Calculated properties

Task: estimate the transition-state theory on RPBE//r2SCAN+rVV10 result for the etch step (*CH2)(*O)2SiF + HF(g) + HF(g) → (*CH2)(*O)SiF2 + *OH + HF(g) (HF breaking the Si-O back bond, with a second HF as the proton's relay; CH2 in place of one of the site's O neighbours) on (101)-oriented α-cristobalite SiO$_{2}$ with 4.9 single surface silanol groups per square nanometer (periodic slab with a lateral area of 1.63 nm²) (remark: r2SCAN+rVV10 missed its lab check on barriers; a higher saddle may lie on the way).
Answer: log10 of the rate constant of crossing the barrier in s⁻¹ (from the adsorbed state, 25 °C) -18.8, log10 of the rate constant of crossing the barrier in s⁻¹ (from the adsorbed state, 250 °C) -5.7 and log10 of the rate constant of crossing the barrier in s⁻¹ (from the adsorbed state, 600 °C) 1.3